First-principles data

| formula | system | theory | remark | result |
|---|---|---|---|---|
| free-standing (-111) slab of monoclinic (P21/c) HfO2 with 5 cation layers | HF adsorbed on both faces, 1 per 44 Å² on each | r²SCAN+rVV10 | not checked against measurements | mean d(M–OH) for surface OH bonded to 2 cations 2.16 angstrom; average Bader charge of surface OH bonded to 2 cations -0.67 e |
| substrate-free Hf0.5Zr0.5O2 film with a thickness of 8 cation layers, cut parallel to the (101) plane of the polar Pca21 crystal | [001] polar axis, Hf and Zr on alternating atomic planes, HF adsorbed on both surfaces at 3 per 37 Å² each | r²SCAN+rVV10 | not checked against measurements; it may have no barrier to the lower form; only metastable | average cation–OH bond length for 2-fold coordinated OH on the negative polar surface 2.15 angstrom; mean net charge from Bader analysis of OH with 2 cation neighbours on the polarisation's negative face -0.66 e; average cation–H2O bond length for 1-fold coordinated H2O on the negative polar surface 2.25 angstrom; mean Bader charge on H2O bonded to 1 cation at the negative polar face 0.07 e |
| theta-Al2O3 (010) slab model (space group C2/m, 10 cation layers, no substrate) | Miller indices referred to a 11.8 × 2.9 × 5.6 Å cell, 3 H2O adsorbed per 64 Å² surface cell on each side | r²SCAN+rVV10 | not checked against measurements | mean d(M–OH) for surface OH bonded to 2 cations 1.85 angstrom; average Bader charge of surface OH bonded to 2 cations -0.87 e |